[DFT-r2SCAN] GaN, V_N–Mg_Ga, charge 0, atom: Ga with 3 N at 1.95 Å, 1.9 Å from the defect (remark: the vacancy's electrons may be shared out unevenly): QTAIM atomic charge of Ga in the ground state = 1.16 e, change in Ga Bader charge relative to the perfect crystal = -0.45 e
[DFT-r2SCAN] β-Ga2O3 [C2/m], Ge on Ga's site, charge +1, on the Ga site with 4 O at 1.84 to 1.87 Å, atom: Ga with 4 O at 1.83 to 1.88 Å, 3.1 Å from the defect: QTAIM atomic charge of Ga in the ground state = 1.92 e, change in Ga Bader charge relative to the perfect crystal = 0.01 e
[r2SCAN on r2SCAN+rVV10 geometries] a-InGaZnO4 (6.9 OH/nm²), surface Ga atom (bonded to 5 O; 2.1 Å below the adsorbate-free surface's top heavy atom) beside intact adsorbed InCl3, surface coverage 0.86 nm⁻² (remark: one small patch, and a learned potential made the glass; the surface is metastable, as it has a lower form; partly dissociated, with a bond stretched by over 18%; a bond of the surface opens): Q_Bader of Ga (ground state) = 1.92 e, final-state partial charge on Ga from Bader analysis, including the charge of the core hole = 2.32 e
[DFT-r2SCAN] GaAs, H_i–V_As, net charge 0 e (remark: the vacancy's electrons may be shared out unevenly): Bader effective charge of an individual Ga atom at a distance of 2.0 Å from the defect center = 0.72 e, Bader effective charge of an individual Ga atom at a distance of 2.3 Å from the defect center = 0.49 e, Bader effective charge of an individual Ga atom at a distance of 2.4 Å from the defect center = 0.49 e, Bader effective charge of an individual Ga atom at a distance of 2.9 Å from the defect center = 0.62 e, As Bader charge averaged over 5 atoms located 3.7 Å from the center of the defect = -0.66 e, As Bader charge averaged over 2 atoms located 3.9 Å from the center of the defect = -0.65 e